α-quartz silicon(IV) oxide [P3221], F in an interstitial position, charge 0, spin 1/2, about C1 symmetry, nucleus: F with 1 Si at 1.62 Å, part of the defect, 3.64 Å from the atom with the most spin
functional: r²SCAN on HSE06 geometries
remark: in a test radical the isotropic part was over 25% off the all-electron value
Fermi contact hyperfine constant for ¹⁹F: 3.96 MHz
¹⁹F dipolar hyperfine coupling T (A∥ = A_iso + 2T): 14.3 MHz

amorphous InGaZnO4 of low density (5.24 g/cm³), O atom (bonded to 1 In and 3 Zn; 3.22 Å from the defect) at interstitial H (charge +1; as a hydroxyl; nearest metals In at 2.6 Å, In at 2.7 Å, In at 2.7 Å, Zn at 2.7 Å and Zn at 3.6 Å)
functional: DFT (r2SCAN)
remark: such values missed their lab check; a learned potential made the glass; the sign means little, as η is near 1
NQCC C_Q for ¹⁷O: 1.29 MHz
asymmetry ηQ of the quadrupole coupling tensor: 0.94